First-principles data

Q: What does r2SCAN+rVV10 give for Sn₃O₄ (tritin tetroxide) in P4₂/mbc?
A: The net spin moment is 0.0 μB per atom.

Q: What does r²SCAN give for CaHfN₂ in I4₁/amd?
A: The net spin moment is 0.0 μB per atom.

Task: estimate the r2SCAN+U result for Cu₂Ni₃Mo₂O₁₀ in R3̄m.
Answer: net spin moment 0.0 μB per atom

Q: What does r²SCAN give for MoTeO6 in P-1?
A: The net spin moment is 0.0 μB per atom.

Q: What does r²SCAN give for Th₇CoCu₃Si₉ in P6̄?
A: The net spin moment is 0.0 μB per atom.

Q: What does HSE give for LuScAl₂O₆ in Pmn2₁?
A: The net spin moment is 0.0 μB per atom.

Q: What does r²SCAN give for KNb2O5 in Cmcm (remark: the magnetic order is undecided)?
A: The net spin moment is 0.1 μB per atom.

Q: What does r²SCAN give for Ni₂GaSi₃ in Pn3̄m?
A: The net spin moment is 0.0 μB per atom.